compound & case & theory & remark & intrinsic E$_c$ from the steepest slope of the path (forward) [MV/cm] & intrinsic E$_c$ from the steepest slope of the path (backward) [MV/cm] \\
\hline
polar orthorhombic (Pca21) ZrO2 with Zn on 3.12% of the cation sites and compensating vacancies on 1.56% of the O sites & (001) film at -2% biaxial strain, one quasi-random Zr31ZnO63 cell, uniform polarization reversal with oxygen crossing the cation planes, through Pbcm & r²SCAN+rVV10 & this method missed its lab check; real films switch at far lower fields & 13.5 & 13.5 \\
polar orthorhombic (Pca21) Hf$_{0.5}$Zr$_{0.5}$O$_2$ with Lu on 6.25% of the cation sites and compensating vacancies on 1.56% of the O sites & (111)-oriented film at 0% epitaxial strain, biaxial, one Hf$_{15}$Zr$_{15}$Lu$_2$O$_{63}$ special quasirandom structure, uniform switching in which polar layers become spacers and vice versa & r²SCAN+rVV10 & this method missed its lab check; real films switch at far lower fields & 11.0 & 10.1 \\
polar orthorhombic (Pca21) Hf$_{0.5}$Zr$_{0.5}$O$_2$ with Sr on 3.12% of the cation sites and compensating vacancies on 1.56% of the O sites & film orientation (001), biaxial strain +1%, one Zr$_{16}$Hf$_{15}$SrO$_{63}$ SQS, switching path: uniform, via tetragonal & r²SCAN & the same calculation in r2SCAN+rVV10 missed its lab check; real films switch at far lower fields & 11.0 & 7.4 \\
polar orthorhombic (Pca21) Hf$_{0.5}$Zr$_{0.5}$O$_2$ with Ca on 6.25% of the cation sites and compensating vacancies on 3.12% of the O sites & (001) film with ε$_{xx}$ = ε$_{yy}$ = -2% in the film plane, one Hf$_{15}$Zr$_{15}$Ca$_2$O$_{62}$ SQS supercell, homogeneous reversal via space group Pbcm, O atoms traversing the cation planes & PBEsol & the same calculation in r2SCAN+rVV10 missed its lab check; real films switch at far lower fields & 19.9 & 20.1 \\
polar orthorhombic (Pca21) ZrO2 with Y on 6.25% of the cation sites and W on 3.12% of the cation sites & stress-free, one quasi-random Zr29Y2WO64 cell, uniform polarization reversal with the polar and spacer layers swapping roles & r²SCAN+rVV10 & this method missed its lab check; real films switch at far lower fields & 8.2 & 8.5 \\
polar orthorhombic (Pca21) HfO2 with Y on 3.12% of the cation sites and H on 1.56% of the anion sites & stress-free, one quasi-random Hf31YO63H cell, uniform polarization reversal with oxygen crossing the cation planes, through Pbcm & r²SCAN+rVV10 & this method missed its lab check; real films switch at far lower fields & 17.1 & 17.1 \\
wurtzite-type GaN with beryllium substituted on 8.33% and zirconium on 8.33% of the cation sites & fully relaxed, one Ga$_{40}$Be$_4$Zr$_4$N$_{48}$ SQS, uniform switching through the layered hexagonal (P6_3/mmc) structure & PBEsol & the same calculation in r2SCAN+rVV10 missed its lab check; real films switch at far lower fields & 27.7 & 28.4 \\
wurtzite-type Al$_{0.75}$Sc$_{0.25}$N with zinc substituted on 4.17% and zirconium on 4.17% of the cation sites & fully relaxed, one Al$_{32}$Sc$_{12}$Zr$_2$Zn$_2$N$_{48}$ SQS, uniform switching through the layered hexagonal (P6_3/mmc) structure & PBEsol & the same calculation in r2SCAN+rVV10 missed its lab check; real films switch at far lower fields & 10.3 & 10.0 \\
polar orthorhombic (Pca21) ZrO2 with Ba on 3.12% of the cation sites and Nb on 6.25% of the cation sites & stress-free, one quasi-random Zr29Nb2BaO64 cell, uniform polarization reversal with the polar and spacer layers swapping roles & PBEsol & the same calculation in r2SCAN+rVV10 missed its lab check; real films switch at far lower fields & 8.9 & 8.7 \\
polar o-phase of ZrO$_2$ (Pca2₁) & -3% biaxially strained (011) film, homogeneous polarization reversal, O ions traversing the metal planes, Pbcm path & LDA & the same calculation in r2SCAN+rVV10 missed its lab check; real films switch at far lower fields & 13.4 & 13.4 \\
Pca2₁ Hf$_{0.5}$Zr$_{0.5}$O$_2$ with 6.25% Sn on the cation sites & (001) film with ε$_{xx}$ = ε$_{yy}$ = +2% in the film plane, one Hf$_{15}$Zr$_{15}$Sn$_2$O$_{64}$ SQS supercell, homogeneous reversal via space group Pbcm, O atoms traversing the cation planes & LDA & the same calculation in r2SCAN+rVV10 missed its lab check; real films switch at far lower fields & 14.9 & 15.0 \\
wurtzite AlN with Ca on 16.7% of the cation sites and Zr on 16.7% of the cation sites & (0001) film at 0% biaxial strain, one quasi-random Al32Ca8Zr8N48 cell, uniform polarization reversal through the layered hexagonal structure & r²SCAN+rVV10 & this method missed its lab check; real films switch at far lower fields & 27.4 & 27.4 \\